zirconium boride (Zr16B) (P-3m1, No. 164), spin polarisation off; DFT-r2SCAN; density ρ: 6.31 g/cm³; E_coh: 5.75 eV/atom; density of states at the Fermi energy: 0.675 per eV per atom